Calculated properties

CoFeO(PO<sub>4</sub>) (#62)
functional: r2SCAN+U
√⟨u_a²⟩ of P at 298 K: 0.068 Å
RMS atomic displacement (P, b axis, 298 K): 0.060 Å
u<sub>rms</sub>,∥c(P, 298 K): 0.067 Å
√⟨u_a²⟩ of O at 298 K: 0.090 Å
RMS atomic displacement (O, b axis, 298 K): 0.087 Å
u<sub>rms</sub>,∥c(O, 298 K): 0.086 Å

ZrSnO<sub>4</sub> (#119)
functional: DFT (r2SCAN)
u<sub>rms</sub>,∥c(Zr, 298 K): 0.061 Å
rms displacement of Zr perpendicular to c at 298 K: 0.063 Å
u<sub>rms</sub>,∥c(Sn, 298 K): 0.061 Å
rms displacement of Sn perpendicular to c at 298 K: 0.062 Å
u<sub>rms</sub>,∥c(O, 298 K): 0.074 Å
rms displacement of O perpendicular to c at 298 K: 0.093 Å

Zn<sub>3</sub>MnFe<sub>8</sub>O<sub>16</sub> (#115)
functional: r2SCAN+U
u<sub>rms</sub>,∥c(O, 298 K): 0.071 Å
rms displacement of O perpendicular to c at 298 K: 0.071 Å

AuCrSnSe<sub>3</sub> (#63)
functional: DFT (r2SCAN)
√⟨u_a²⟩ of Sn at 298 K: 0.108 Å
RMS atomic displacement (Sn, b axis, 298 K): 0.127 Å
u<sub>rms</sub>,∥c(Sn, 298 K): 0.143 Å
√⟨u_a²⟩ of Se at 298 K: 0.098 Å
RMS atomic displacement (Se, b axis, 298 K): 0.116 Å
u<sub>rms</sub>,∥c(Se, 298 K): 0.087 Å

K2CoV2O7 (P-421m)
functional: r2SCAN+U
u<sub>rms</sub>,∥c(O, 298 K): 0.133 Å
rms displacement of O perpendicular to c at 298 K: 0.138 Å

SmNiIn (#189)
functional: DFT (r2SCAN)
u<sub>rms</sub>,∥c(Sm, 298 K): 0.091 Å
rms displacement of Sm perpendicular to c at 298 K: 0.094 Å
u<sub>rms</sub>,∥c(Ni, 298 K): 0.103 Å
rms displacement of Ni perpendicular to c at 298 K: 0.103 Å
u<sub>rms</sub>,∥c(In, 298 K): 0.098 Å
rms displacement of In perpendicular to c at 298 K: 0.089 Å

SrSi<sub>6</sub>N<sub>8</sub> (#44)
functional: DFT (r2SCAN)
√⟨u_a²⟩ of Sr at 298 K: 0.112 Å
RMS atomic displacement (Sr, b axis, 298 K): 0.109 Å
u<sub>rms</sub>,∥c(Sr, 298 K): 0.112 Å
√⟨u_a²⟩ of Si at 298 K: 0.055 Å
RMS atomic displacement (Si, b axis, 298 K): 0.056 Å
u<sub>rms</sub>,∥c(Si, 298 K): 0.052 Å

CsRb<sub>2</sub>SiF<sub>7</sub> (#127)
functional: DFT (r2SCAN)
u<sub>rms</sub>,∥c(F, 298 K): 0.144 Å
rms displacement of F perpendicular to c at 298 K: 0.156 Å

BaTi4O9 (Pmmn)
functional: DFT (r2SCAN)
√⟨u_a²⟩ of O at 298 K: 0.092 Å
RMS atomic displacement (O, b axis, 298 K): 0.084 Å
u<sub>rms</sub>,∥c(O, 298 K): 0.083 Å

CsEuBr<sub>3</sub> (#62)
functional: r2SCAN+rVV10
√⟨u_a²⟩ of Cs at 298 K: 0.222 Å
RMS atomic displacement (Cs, b axis, 298 K): 0.196 Å
u<sub>rms</sub>,∥c(Cs, 298 K): 0.244 Å
√⟨u_a²⟩ of Eu at 298 K: 0.137 Å
RMS atomic displacement (Eu, b axis, 298 K): 0.140 Å
u<sub>rms</sub>,∥c(Eu, 298 K): 0.149 Å

MgMnF<sub>6</sub> (#148)
functional: r2SCAN+U
u<sub>rms</sub>,∥c(Mg, 298 K): 0.083 Å
rms displacement of Mg perpendicular to c at 298 K: 0.088 Å
u<sub>rms</sub>,∥c(Mn, 298 K): 0.071 Å
rms displacement of Mn perpendicular to c at 298 K: 0.076 Å
u<sub>rms</sub>,∥c(F, 298 K): 0.108 Å
rms displacement of F perpendicular to c at 298 K: 0.106 Å

PdGeSeS<sub>2</sub> (#12)
functional: r2SCAN+rVV10
√⟨u_a²⟩ of Pd at 298 K: 0.132 Å
RMS atomic displacement (Pd, b axis, 298 K): 0.084 Å
u<sub>rms</sub>,∥c(Pd, 298 K): 0.104 Å
√⟨u_a²⟩ of Ge at 298 K: 0.137 Å
RMS atomic displacement (Ge, b axis, 298 K): 0.086 Å
u<sub>rms</sub>,∥c(Ge, 298 K): 0.109 Å

L10 MnPd (P4/mmm)
functional: DFT (r2SCAN)
u<sub>rms</sub>,∥c(Mn, 298 K): 0.073 Å
rms displacement of Mn perpendicular to c at 298 K: 0.076 Å
u<sub>rms</sub>,∥c(Pd, 298 K): 0.075 Å
rms displacement of Pd perpendicular to c at 298 K: 0.069 Å

Ni(VO)<sub>2</sub>(PO<sub>4</sub>)<sub>2</sub> (#14)
functional: r2SCAN+U
√⟨u_a²⟩ of Ni at 298 K: 0.070 Å
RMS atomic displacement (Ni, b axis, 298 K): 0.066 Å
u<sub>rms</sub>,∥c(Ni, 298 K): 0.074 Å
√⟨u_a²⟩ of V at 298 K: 0.061 Å
RMS atomic displacement (V, b axis, 298 K): 0.062 Å
u<sub>rms</sub>,∥c(V, 298 K): 0.066 Å

Ag<sub>4</sub>SnP<sub>10</sub> (#160)
functional: DFT (r2SCAN)
u<sub>rms</sub>,∥c(Ag, 298 K): 0.102 Å
rms displacement of Ag perpendicular to c at 298 K: 0.113 Å
u<sub>rms</sub>,∥c(Sn, 298 K): 0.095 Å
rms displacement of Sn perpendicular to c at 298 K: 0.096 Å
u<sub>rms</sub>,∥c(P, 298 K): 0.088 Å
rms displacement of P perpendicular to c at 298 K: 0.088 Å

MgTe (#166)
functional: r2SCAN+rVV10
u<sub>rms</sub>,∥c(Mg, 298 K): 0.155 Å
rms displacement of Mg perpendicular to c at 298 K: 0.139 Å
u<sub>rms</sub>,∥c(Te, 298 K): 0.141 Å
rms displacement of Te perpendicular to c at 298 K: 0.134 Å

ZnGaON (#26)
functional: DFT (r2SCAN)
√⟨u_a²⟩ of O at 298 K: 0.071 Å
RMS atomic displacement (O, b axis, 298 K): 0.071 Å
u<sub>rms</sub>,∥c(O, 298 K): 0.075 Å
√⟨u_a²⟩ of N at 298 K: 0.072 Å
RMS atomic displacement (N, b axis, 298 K): 0.072 Å
u<sub>rms</sub>,∥c(N, 298 K): 0.071 Å

Cu<sub>4</sub>NiSi<sub>2</sub>S<sub>7</sub> (#1)
functional: DFT (r2SCAN)
√⟨u_a²⟩ of Si at 298 K: 0.082 Å
RMS atomic displacement (Si, b axis, 298 K): 0.082 Å
u<sub>rms</sub>,∥c(Si, 298 K): 0.081 Å
√⟨u_a²⟩ of S at 298 K: 0.087 Å
RMS atomic displacement (S, b axis, 298 K): 0.087 Å
u<sub>rms</sub>,∥c(S, 298 K): 0.088 Å

Cs<sub>2</sub>MoBrCl<sub>5</sub> (#107)
functional: r2SCAN+U+rVV10
u<sub>rms</sub>,∥c(Cl, 298 K): 0.160 Å
rms displacement of Cl perpendicular to c at 298 K: 0.160 Å

La<sub>3</sub>WO<sub>6</sub>(BO<sub>3</sub>) (#173)
functional: DFT (r2SCAN)
u<sub>rms</sub>,∥c(O, 298 K): 0.098 Å
rms displacement of O perpendicular to c at 298 K: 0.105 Å

Tl<sub>2</sub>Au<sub>2</sub>P<sub>2</sub>Se<sub>6</sub> (#12)
functional: r2SCAN+rVV10
√⟨u_a²⟩ of Tl at 298 K: 0.202 Å
RMS atomic displacement (Tl, b axis, 298 K): 0.231 Å
u<sub>rms</sub>,∥c(Tl, 298 K): 0.190 Å
√⟨u_a²⟩ of Au at 298 K: 0.156 Å
RMS atomic displacement (Au, b axis, 298 K): 0.163 Å
u<sub>rms</sub>,∥c(Au, 298 K): 0.126 Å

tetragonal rutile SnO<sub>2</sub>
functional: DFT (r2SCAN)
u<sub>rms</sub>,∥c(Sn, 298 K): 0.048 Å
rms displacement of Sn perpendicular to c at 298 K: 0.057 Å
u<sub>rms</sub>,∥c(O, 298 K): 0.062 Å
rms displacement of O perpendicular to c at 298 K: 0.079 Å

Sc<sub>2</sub>Ti<sub>4</sub>O<sub>9</sub> (#9)
functional: r2SCAN+U
√⟨u_a²⟩ of O at 298 K: 0.072 Å
RMS atomic displacement (O, b axis, 298 K): 0.072 Å
u<sub>rms</sub>,∥c(O, 298 K): 0.076 Å

RbCuHfSe<sub>2</sub>S (#63)
functional: DFT (r2SCAN)
√⟨u_a²⟩ of S at 298 K: 0.093 Å
RMS atomic displacement (S, b axis, 298 K): 0.106 Å
u<sub>rms</sub>,∥c(S, 298 K): 0.078 Å